Calculated properties

r2SCAN+D3(BJ) gives Mg2YSbO6 (R-3) an energy of formation of -2.78 eV per atom.